Computed values

| Crystal | Symmetry | System | Functional | Remark | Density of states within about 0.4 eV of the Fermi level [states/eV per atom] |
|---|---|---|---|---|---|
| ordered NiTe₀.₅Se₁.₅ | C2/m | - | r2SCAN+D3(BJ) | - | 0.470 |
| S1 Te1 W1 | F-43m | - | mBEEF | - | 0.638 |
| B5 Ga3 N6 Sb2 | Pm | at 5 GPa | LDA | - | 0.140 |
| Al1 Ir2 Zn1 | Pm-3m | - | PBEsol | doubtful | 0.266 |